{"formula": "adsorbed CO on CoAl(110) (mixed Al/Co termination, O precoverage 6.6 nm⁻²)", "case": "in-plane cell area 0.91 nm²", "xc": "rev-vdW-DF2", "remark": "the program warned about an electronic state", "minimum adsorbate–surface C–Co distance [Å]": 1.74, "C–O bond length in the adsorbate [Å]": 1.16}
{"formula": "CH₃N(C)CHCH(O)N(CH₂)CH₃ adsorbate on Co(0001)", "xc": "rev-vdW-DF2", "minimum adsorbate–surface C–Co distance [Å]": 1.83, "minimum adsorbate–surface N–Co distance [Å]": 1.97, "minimum adsorbate–surface O–Co distance [Å]": 1.91, "longest intra-adsorbate C-N bond length [Å]": 1.55, "d_C–C of the adsorbed species [Å]": 1.55, "C–O bond length in the adsorbate [Å]": 1.35}